Calculated properties

- theta-Al2O3 (space group C2/m), vacancy of O next to interstitial H: r2SCAN pair binding energy (V_O^{2+} + H_i^{+} ⇌ (V_O-H_i)^{3+}, positive = bound) -0.61 eV, pair binding energy (V_O^{0} + H_i^{-} ⇌ (V_O-H_i)^{-}, positive = bound) 0.06 eV
- m-HfO2, V_O-Ca_Hf: r2SCAN (remark: the host may rearrange around Ca_Hf–v_O(+2); a lower state of Ca_Hf–v_O(+2) may be missing; the host may rearrange around Ca_Hf(0)) pair binding energy (Ca_Hf^{0} + V_O^{2+} ⇌ (Ca_Hf-V_O)^{2+}, positive = bound) 0.87 eV
- ordered Hf0.5Zr0.5O2 (space group Pc, No. 7), V_O-Si_Hf, modeled as an ordered alloy: HSE06 pair binding energy (Fermi level at the host's own trapped hole's level, positive = bound) 0.69 eV, pair binding energy (EF = Ev + Eg/2, positive = bound) 1.37 eV, pair binding energy (neutral defects, positive = bound) 0.70 eV
- monoclinic ZrO2, Sc_Zr-C_O: HSE06 (remark: C_O(+6) may not be converged; the host may rearrange around Sc_Zr(+1)) pair binding energy (Fermi level at the host's own trapped hole's level, positive = bound) 1.13 eV
- alpha-quartz SiO2, K_i-C_O: HSE06 pair binding energy (C_O^{0} + K_i^{+} ⇌ (C_O-K_i)^{+}, positive = bound) 0.22 eV, pair binding energy (C_O^{-} + K_i^{+} ⇌ (C_O-K_i)^{0}, positive = bound) 1.93 eV, pair binding energy (C_O^{2-} + K_i^{+} ⇌ (C_O-K_i)^{-}, positive = bound) 3.41 eV
- beta-Ga2O3, Ge_Ga-Ge_Ga: HSE06 pair binding energy (Fermi level at the host's own trapped hole's level, positive = bound) -0.34 eV, pair binding energy (EF = Ev + Eg/2, positive = bound) -0.34 eV, pair binding energy (n-type limit, EF = Ec, positive = bound) -0.34 eV, pair binding energy (neutral defects, positive = bound) -0.34 eV
- wurtzite GaN (space group P6_3mc, No. 186), Fe_Ga-F_N: HSE06 pair binding energy (F_N^{2+} + Fe_Ga^{0} ⇌ (F_N-Fe_Ga)^{2+}, positive = bound) 0.05 eV, pair binding energy (F_N^{2+} + Fe_Ga^{-} ⇌ (F_N-Fe_Ga)^{+}, positive = bound) 1.72 eV
- InGaZnO4 (space group P2/m, No. 10), H_i-Ga_Zn, modeled as an ordered alloy: HSE06 pair binding energy (Ga_Zn^{+} + H_i^{+} ⇌ (Ga_Zn-H_i)^{2+}, positive = bound) -0.48 eV
- 4H-SiC (space group P6_3mc, No. 186), Si_C-Sc_Si: HSE06 (remark: Sc_Si–Si_C(+4) may not be converged) pair binding energy (Sc_Si^{0} + Si_C^{+} + 3 h⁺ ⇌ (Sc_Si-Si_C)^{4+}, positive = bound) 3.30 eV
- zinc-blende GaAs (space group F-43m), Si on Ga's site next to Zn on Ga's site: HSE06 pair binding energy (Si_Ga^{+} + Zn_Ga^{-} ⇌ (Si_Ga-Zn_Ga)^{0}, positive = bound) 0.31 eV
- c-BN, O_N-Mg_B: r2SCAN pair binding energy (Mg_B^{-} + O_N^{+} ⇌ (Mg_B-O_N)^{0}, positive = bound) 1.88 eV